Computed values

## 4H-SiC slab with a bare (11-20) face, surface Si atom (bonded to 3 C, and to Cl of the adsorbate; 0.2 Å below the adsorbate-free surface's top heavy atom; one of 2 alike) beside reacted BCl3 (split into BCl2 (on C and Si) and Cl (on Si)), surface coverage 0.93 nm⁻²
r2SCAN+rVV10 results
remark: other products may be lower
shortest bond length Si-C: 1.76 Å
longest bond length Si-C: 1.88 Å
bond length Si-Cl (to the adsorbate): 2.33 Å